Simulation summary

## amorphous InGaZnO4 of low density (5.53 g/cm³), O atom (bonded to 2 In and 1 Ga; to 3 In without the defect; 2.16 Å from the defect) at an O vacancy (charge +2; the missing O was bonded to 1 In, 1 Ga and 1 Zn; nearest metals Ga at 1.8 Å, Zn at 1.8 Å, In at 2.2 Å, Zn at 2.8 Å and Zn at 3.3 Å)
HSE06 on r2SCAN geometries results
remark: such values missed their lab check; a learned potential made the glass
¹⁷O quadrupole coupling constant (C_Q): 7.06 MHz